{"compound": "nitrogen substituting for oxygen together with added fluorine near the amorphous Al₂O₃/amorphous InGaZnO₄ interface", "system": "0.2 Å into the amorphous InGaZnO4 from interface 1", "method": "HSE", "remark": "one site in one model; a metastable level; the glass itself may hold the carrier; includes a wider rearrangement of the stack; an unsure charge correction; its depth differs with its charge; this method missed its lab check", "ε(+6/+5) − E_VBM, a-InGaZnO₄ [eV]": 1.81}
{"compound": "missing O atom with N added, near the boundary of amorphous SiO₂ on amorphous InGaZnO₄", "system": "5.6 Å into the amorphous SiO2 from interface 1", "method": "TASK", "remark": "one site in one model; a metastable level in HSE06; the same calculation in HSE06 missed its lab check", "ε(+2/+1) − E_VBM, a-InGaZnO₄ [eV]": 0.49, "ε(+1/0) − E_VBM, a-InGaZnO₄ [eV]": 0.10}